First-principles data

We ran vdW-DF-cx on the (100) Cr₅NiS₈ surface in P1̄, triclinic (10.1 Å thick film) (remark: not the ground state) and found that its work function is 5.15 eV.
When ordered Al₁.₅Ga₀.₅SSe₂ in P1, triclinic is calculated with GGA-PBEsol (remark: doubtful: it relaxed to a cell whose proportions differ from the given one's by over 8%), the longitudinal speed of sound in a polycrystal is 3.972 km/s, the transverse speed of sound in a polycrystal is 2.341 km/s and the elastic Debye temperature is 269.1 K.
We ran r²SCAN on a neutral Mgᵢ center in MgZr₃ in Pmmn, orthorhombic (32-atom supercell, Mg-rich conditions) and found that its defect formation energy is 3.20 eV.
When V8Sn in I4/mmm is calculated with GGA-PBEsol, the volume is 13.9 Å³/atom.
When an O(F) center (site 2 of 6) in BaRh₂F₁₂ in P1̄, triclinic (substituted fraction x = 1/24) is calculated with rVV10, the net spin moment of the cell is 9 μB and the largest spin moment on one atom is 1.055 μB.
We ran HSE on a P(S) center (site 3 of 4) in ordered Hg₀.₄Zn₀.₆S₀.₈Se₀.₂ in Cm, monoclinic (substituted fraction x = 1/20) and found that its substitution energy is 2.38 eV.
We ran HSE on P₄N₃Cl₁₁ in R3, rhombohedral (remark: doubtful: two programs disagree under PBEsol) and found that its lattice constant c is 15.43 Å.
When SrCuGaN in P4/nmm, tetragonal is calculated with PET-OMat-S (machine-learned potential), the energy of formation is -0.44 eV/atom.
When a Pb(Cu) center in Cu₃Sn in P6₃/mmc, hexagonal (substituted fraction x = 1/18) is calculated with LDA (remark: doubtful: it includes the strain energy of another functional's geometry), the substitution energy is 2.05 eV.
When ordered In₀.₇₅Ga₀.₂₅Te in R3̄m, rhombohedral is calculated with GGA-PBEsol, the lowest optical phonon at the zone centre (negative if imaginary) is 46.31 cm⁻¹.
When the (100) CrFe₃Ir₄ surface in I4/mmm, tetragonal (5.6 Å thick film) is calculated with GGA-PBEsol (remark: doubtful), the work function is 5.14 eV.
We ran HSE on a neutral Krᵢ center in La₂Pd₆BSn in C2/m, monoclinic (supercell of 30 atoms) and found that its density of states within about 0.4 eV of the Fermi level is 0.358 states/eV per atom.